r2SCAN meta-GGA gives Tl4Mn3Cl12 (I4/mmm) a magnetic moment of 0.00 μ_B/atom.